Calculations on the Ge2NiYZn(100) surface (I-4m2) (slab thickness = 8.0 Å) with DFT (LDA) (remark: doubtful: it includes the strain energy of another functional's geometry) yield a surface energy of 1.53 J m⁻².